When the (11-20) surface of CaCu2S2 in P-3m1, trigonal (d_slab = 7.7 Å) is calculated with GGA-PBEsol, the theoretical band gap E_g is 1.3 eV.
We ran r²SCAN+D3(BJ) on Ga substituting for Be in K2SrBe2F8 in R-3m (1 in 8) and found that its ΔE_sub is 5.4 eV.
When the (10-10) surface of Al3As2Sb in P6_3mc, hexagonal (d_slab = 3.6 Å) is calculated with HSE12s, the E_vac − E_CBM is 3.1 eV.
We ran r²SCAN+rVV10 on the (110) surface of Ru2RhPt in P4mm, tetragonal (d_slab = 7.6 Å) and found that its density of states N(E) averaged over approximately E_F ± 0.2 eV is 1.230 states/eV per atom.
When an Ir dopant on a Rh site in CaAgRhH6 in F-43m, cubic (site fraction 1/4) is calculated with evGW0@r²SCAN, the theoretical widest band gap in the vicinity of the Fermi level is 3.913 eV and the theoretical HOMO-LUMO gap is 3.913 eV.
When Te substituting for As (next to 3 Al and 1 In) in In4Al3As7 in Imm2 (1 in 14) is calculated with GGA-PBEsol (remark: doubtful), the ΔE_sub is 0.8 eV.
We ran r²SCAN+D4 on a neutral Al-on-Ga antisite in BeGaAlTe4 in I-4 (35-atom cell, from the pure elements) (remark: doubtful: it includes the strain energy of another functional's geometry) and found that its formation energy E_f is -0.3 eV.
We ran r²SCAN on a neutral Ca-on-Pd antisite defect in Ca2RhPdN in P4/mmm, tetragonal (cell size N_atoms = 40) (remark: doubtful: the result may have an error that comes from the set-up or the analysis) and found that its average outward displacement of the defect's nearest neighbors is 0.024 Å.
We ran HSE on the (101) surface of body-centered tetragonal Sn in I4/mmm, tetragonal (d_slab = 7.7 Å) (remark: doubtful) and found that its density of states N(E) averaged over approximately E_F ± 0.2 eV is 0.438 states/eV per atom.
We ran r²SCAN+D3(BJ) on Re substituting for Mg in MgSiO3 post-perovskite in Cmcm (16.7% Re) and found that its cell spin magnetic moment is 1 Bohr magnetons and its largest atomic spin magnetic moment is 0.604 Bohr magnetons.
We ran r²SCAN+SOC on a neutral C-on-N antisite defect (site 2 of 2) in Zr8Ge2C3N3 in P-3m1, trigonal (cell size N_atoms = 48) and found that its density of states N(E) averaged over approximately E_F ± 0.4 eV is 0.278 states/eV per atom.
We ran HSE on a neutral Ta vacancy (site 2 of 5) in HfTa7C8 in P2/m (32-atom cell) and found that its density of states N(E) averaged over approximately E_F ± 0.4 eV is 0.218 states/eV per atom.